Ca2PdPt2 in Immm by DFT (PBEsol) => phonon-limited resistivity at 300 K along the best direction 14.07 μΩ cm, ratio of the highest to the lowest resistivity by direction 1.62, phonon-limited resistivity at 77 K by Ziman's formula 3.20 μΩ cm, rise of the phonon-limited resistivity with temperature at 300 K 0.35 % per K, Drude lifetime of the electrons at 300 K 22.5 fs, plasma energy in PBEsol 3.62 eV
PbHfO3 in R3c by r2SCAN+rVV10 => net moment 0.00 μB per atom